Computed values

r2SCAN, on the structure from r2SCAN+rVV10 run on triclinic GaBi8B23S48 (P1) finished: electronic contribution to the dielectric constant (r2SCAN) = 5.53
r2SCAN, on the structure from HSE06 run on monoclinic Ca2CN2F2 (P21/m) finished: electronic contribution to the dielectric constant (r2SCAN) = 2.72
r2SCAN, on the structure from HSE06+D3 run on Sb7As5O18 (Pc) finished: electronic contribution to the dielectric constant (r2SCAN) = 4.43
r2SCAN, on the structure from r2SCAN run on hexagonal KSe (P-62m) finished: electronic contribution to the dielectric constant (r2SCAN) = 3.34
r2SCAN, on the structure from HSE06 run on rhombohedral NbKO3 (R-3) finished: electronic contribution to the dielectric constant (r2SCAN) = 3.54; vs lab value: NbKO3 (Amm2): electronic permittivity 4.69
r2SCAN, on the structure from HSE06 run on trigonal CuMgLuAs2 (P3m1) finished: electronic contribution to the dielectric constant (r2SCAN) = 12.71
r2SCAN, on the structure from r2SCAN+rVV10 run on tetragonal BeAs2 (I4122) finished: electronic contribution to the dielectric constant (r2SCAN) = 15.29
r2SCAN, on the structure from r2SCAN+rVV10 run on rhombohedral ZrSrN2 (R-3m) finished: electronic contribution to the dielectric constant (r2SCAN) = 9.11
r2SCAN, on the structure from r2SCAN+rVV10 run on rhombohedral Au3AgSe2 (R-3m) finished: electronic contribution to the dielectric constant (r2SCAN) = 10.43
r2SCAN, on the structure from HSE06 run on monoclinic NbBiO4 (C2/c) finished: electronic contribution to the dielectric constant (r2SCAN) = 6.13
r2SCAN, on the structure from HSE06 run on monoclinic Na2H4O6 (C2/m) finished: electronic contribution to the dielectric constant (r2SCAN) = 1.94
r2SCAN, on the structure from r2SCAN run on rhombohedral TiK2As2O6 (R-3m) finished: electronic contribution to the dielectric constant (r2SCAN) = 4.02
r2SCAN, on the structure from HSE06 run on tetragonal AlCuLi2Sb2 (P-4m2) finished: electronic contribution to the dielectric constant (r2SCAN) = 14.88
r2SCAN, on the structure from HSE06 run on monoclinic La4B5H9O10 (C2) finished: electronic contribution to the dielectric constant (r2SCAN) = 3.33